one HF molecule on free-standing monolayer h-BN with a ten-atom hole (two fused rings) whose 8 rim atoms each carry one H, the relaxed defect's two sides differ, and one is called the upper, in its physisorption well on the upper side | r2SCAN+rVV10 | height of its centre of mass above the sheet's mid-plane 0.77 Å | lateral distance of its centre of mass from the defect's centre 0.10 Å | angle between the line from the molecule's F to its H and the normal that points away from the sheet 121 degrees | Bader charge of the molecule -0.04 e | shortest distance from the molecule's H to the sheet's H 1.74 Å | shortest distance from the molecule's F to the sheet's H 2.18 Å